DFT results

compound; symmetry; case; theory; partial atomic volume of a single added F atom [Å³]; net cell magnetic moment change ΔM for one added F atom [Bohr magnetons]
CoSi₄; I4/mmm, no. 139; F interstitial; r2SCAN; 10.0; 0.00
Co₁₄Ni; P4₂/mnm, no. 136; F interstitial; r2SCAN; 13.5; 0.78